Within HSE06 on r²SCAN geometries, Mg on an interstitial site at the Frank sessile partial dislocation of interstitial type in Si (elemental silicon) [Fd-3m] (Burgers vector 1/3⟨111⟩, line along ⟨110⟩, fault plane (111), core structure: 5/7 ring, with every atom fourfold, one defect per 15.4 Å of line) (remark: the same calculation in r2SCAN missed its lab check) is found to have a defect–dislocation interaction energy, attraction counted as positive, Fermi energy 0.19 eV above the valence band edge of 0.74 eV and a defect–dislocation interaction energy, attraction counted as positive, Fermi energy 0.8 eV above the valence band edge of 1.23 eV. Within HSE06 on r²SCAN geometries, Na interstitial at the Si-core 90° basal Shockley partial dislocation in SiC (carborundum) [P63mc] (4H polytype, Burgers vector 1/3⟨1-100⟩, line along ⟨11-20⟩, glide plane (0001), core structure: glide set, with the double-period reconstruction, one defect per 12.3 Å of line) (remark: the same calculation in r2SCAN missed its lab check in Si) is found to have a segregation energy to the dislocation for charge state +1, sign chosen so that positive means attraction of 1.88 eV. Mg_Ga at the perfect screw dislocation in GaAs (gallium monoarsenide) [F-43m] (Burgers vector 1/2⟨110⟩, line along ⟨110⟩, core structure: glide set, reconstructed with a double period, one defect per 16.0 Å of line) was studied in r²SCAN (remark: this method missed its lab check in Si), where its segregation energy to the dislocation for charge state -1, sign chosen so that positive means attraction equals 0.51 eV. In_Ga at an a-type edge threading dislocation in GaN (gallium mononitride) [P63mc] (Burgers vector 1/3⟨11-20⟩, line along [0001], glide plane (1-100), core structure: 5/7 ring, one defect per 10.4 Å of line) was studied in dielectric-dependent r²SCAN hybrid on r²SCAN geometries (remark: the same calculation in r2SCAN missed its lab check in Si), where its segregation energy to the dislocation for charge state 0, sign chosen so that positive means attraction equals 1.00 eV.